{"compound": "PtNiCu₂", "space_group": "I-4m2, tetragonal", "method": "EAM (force field)", "elastic stiffness c44 [GPa]": 95.87, "VRH Poisson's ratio": 0.349}